First-principles data

Within LDA, wz-GaN:Mg,Ti with 4.17% Mg and 4.17% Ti as percentages of all cation sites (σ = 0, Ga₄₄Mg₂Ti₂N₄₈ SQS (one configuration), homogeneous P reversal, wurtzite → h-BN-like → inverted wurtzite) (remark: not checked against measurements) is found to have a ferroelectric switching barrier of 417.4 meV per formula unit, a reaction energy of polarization switching, E_final − E_initial, without dopant rearrangement of 0.8 meV per formula unit and a Psp (half the switching charge along c) of 135.1 μC/cm².
boron-doped wurtzite GaN (16.7% of cation sites) ((0001) epitaxial film, +3% biaxial strain, alloy modeled by one Ga₄₀B₈N₄₈ SQS, polarization reversal of 48 formula units along the lowest path found without constraints) was studied in LDA (remark: not checked against measurements), where its ferroelectric switching barrier equals 105.2 meV per formula unit.
Y,Mo-codoped polar orthorhombic ZrO₂ (Pca2₁) with 12.5% Y and 6.25% Mo on the cation sites (σ = 0, Zr₂₆Y₄Mo₂O₆₄ SQS (one configuration), lowest path found for P reversal of 32 f.u., no constraint on the path) was studied in r2SCAN+rVV10 (remark: not checked against measurements; the path passes a structure below both polar states; its saddle is one of uniform reversal), where its ferroelectric switching barrier equals 11.9 meV per formula unit.
vacancy-compensated Ga-doped Pca2₁ HfO₂, Ga on 18.8% of cation sites and vacancies on 4.69% of O sites (σ = 0, Hf₂₆Ga₆O₆₁ SQS (one configuration), homogeneous P reversal through Pbcm, O anions traversing the metal planes) was studied in PBEsol (remark: not checked against measurements), where its ferroelectric switching barrier equals 164.4 meV per formula unit, its reaction energy of polarization switching, E_final − E_initial, without dopant rearrangement equals 7.1 meV per formula unit and its Psp (half the switching charge along c) equals 83.0 μC/cm².